Computed values

In₄Ba₃O₉ (R32) was studied in r2SCAN0, where its net moment equals 0.00 μB per atom.
Within r2SCAN, NiCo₅ (P6̄2m) is found to have a net moment of 1.58 μB per atom.
Within r2SCAN+D4, ZrHfSeS₅ (Pm) is found to have a net moment of 0.00 μB per atom.
antiperovskite lithium oxybromide was studied in r2SCAN, where its net moment equals 0.00 μB per atom.